First-principles data

amorphous In-Zn-O with In:Zn = 1:2, Zn atom (bonded to 4 O; 3.50 Å from the defect) at interstitial H (charge +1; as a hydroxyl; nearest metals Zn at 2.4 Å, Zn at 2.5 Å, In at 2.7 Å, In at 2.7 Å and Zn at 3.0 Å)
functional: HSE06 on r2SCAN geometries
remark: such values missed their lab check; a learned potential made the glass
electric quadrupole interaction constant C_Q(⁶⁷Zn): -20.9 MHz

gaseous SbCl3(thf)⁺, doublet, cation of: trichloro(tetrahydrofuran)antimony
functional: ωB97X-D3(BJ)
shortest centre–ligand Sb–Cl bond distance: 2.260 angstrom
maximum Sb–Cl distance (central atom to ligand): 2.321 angstrom
distance between the antimony and oxygen atoms: 2.217 angstrom
narrowest Cl–Sb–Cl angle: 102 deg
maximum Cl-Sb-Cl angle: 104 deg
narrowest Cl–Sb–O angle: 91 deg

alpha-Ga2O3 (R-3c), interstitial Pt
functional: DD-RSH-CAM
remark: a lower state may be missing; a charge may not be stable; the guest may have taken a host atom's site; this method missed its lab check on levels
ZPL energy for hole capture by the +3 charge state: 3.41 eV
Franck–Condon shift for hole capture at charge +3: 1.96 eV
Eem (radiative h⁺ capture, initial charge +3): 1.45 eV
emission FWHM at 300 K for hole capture in charge state +3: 0.89 eV

breaking of the Ge-O bond in a cluster model of GeO₂, Ge(OH)₃-OGe(OH)₃, on reaction with OH⁻ in the aqueous phase, 2 further explicit waters, etchant at 1 mol/L, associative path
functional: ωB97M-V/SMD//B3LYP-D4
remark: this method missed its lab check; the change with temperature is unreliable
activation free energy at 80 °C (largest rise from the reactants or any earlier minimum): 33.4 kJ mol⁻¹
decadic logarithm of the Eyring–Polanyi rate per bond in s⁻¹ at 80 °C with etchant at 1 mol dm⁻³: 7.9

α-cristobalite SiO₂(101) slab bearing 4.9 single silanols (≡Si-OH) per square nanometer of surface, band of the O-H stretch of hydrogen-bonded OH bonded to Si (one mode per cell) at the reacting site before the step O-Ru(C5H5)* + H2O + H2O → O-Ru(OH)* + CpH + H2O (earlier: RuCp2 binds at O-H and loses Cp as CpH), 1.6 nm² cell
functional: DFT-PBEsol
remark: not checked against measurements
absolute IR intensity A per cell (E-field perpendicular to the surface): 33 km/mol

SiH2I2 adsorbed on Si-terminated PtSi(011) (axes b < a < c) precovered with 5.1 F per nm², 1.58 nm² cell
functional: rev-vdW-DF2
remark: it may split as it lands
net atoms-in-molecules (AIM) charge of the adsorbate: 0.15 e
ΔWF on adsorption: -0.31 eV
highest-frequency harmonic mode of the adsorbate: 2202 cm-1

hexagonal boron nitride, antisite nitrogen on the boron sublattice next to a vacancy on the boron sublattice, at the measured lattice, charge -2, spin 1/2, about C1 symmetry, nucleus: N with 1 N at 1.42 Å and 2 B at 1.44 to 1.47 Å, 1.42 Å from the atom with the most spin
functional: hybrid DFT (HSE06)
Np↑ − Np↓ in the atom's PAW sphere: 0.011 electrons

heavily Tl-doped Si₃Ge (P-4m2) with 1.04% substitution on the Si sublattice (3.8×10²⁰ cm⁻³), ordered alloy, periodic array of neutral dopants, site beside 2 Si and 2 Ge, at the undoped r2SCAN lattice, site symmetry mm2, no spin-orbit coupling
functional: DFT (r2SCAN)
remark: not checked against measurements; another form is close in energy, and other methods may prefer it
Γ→Z conduction valley energy at fraction 0.33 relative to the conduction band edge (undoped host): 0.189 eV
doping-induced change in the energy of the electron valley at 0.33 along the Γ→Z line above the conduction band edge: 0.002 eV

hydroxylated α-Al2O3(0001), with 15.3 bridging OH per nm², reaction O-H* + (O)2InMe* → (O)3In* + CH4 (later ligand exchange; following O-H* + InMe3 → O-InMe2* + CH4 and then O-H* + O-InMe2* → (O)2InMe* + CH4; the grafted In is bonded to two O and one OH of the surface), 1.37 nm² cell
functional: transition-state theory on rev-vdW-DF2//r2SCAN+rVV10
remark: r2SCAN+rVV10 missed its lab check on barriers
log₁₀ k from the initial state at 100 °C, with k in s⁻¹: -13.1
log₁₀ k from the initial state at 200 °C, with k in s⁻¹: -7.7
log₁₀ k from the initial state at 300 °C, with k in s⁻¹: -4.1
log₁₀ k from the initial state at 400 °C, with k in s⁻¹: -1.7

P21/c ZrO₂ with 6.25% of the cations replaced by Sn, clamped to the polar phase's (001) plane at -2% biaxial strain, in its own lowest orientation, one quasi-random Zr30Sn2O64 cell
functional: r2SCAN+rVV10
effective coordination number of Sn: 6.4
mean bond length at Sn sites: 2.093 angstrom
effective coordination number of Zr: 6.6
mean bond length at Zr sites: 2.124 angstrom
effective coordination number of O: 3.4
mean bond length at O sites: 2.122 angstrom

reaction Al(hfac)(CH₃)* → Al(CH₃)* + hfac* on Rh(100), hfac: hexafluoroacetylacetonate
functional: rev-vdW-DF2
remark: this method missed its lab check
forward activation barrier from the adsorbed reactant: 1.11 eV

P21/c monoclinic phase of HfO₂ with Er dopants at 6.25% of cation sites and charge-neutralizing O vacancies at 1.56% of sites, clamped to the polar phase's (001) plane at -2% biaxial strain, in its own lowest orientation, one quasi-random Hf30Er2O63 cell
functional: DFT-PBEsol
remark: not checked against measurements
total energy relative to the ferroelectric orthorhombic (Pca2_1) film: -34.9 meV per formula unit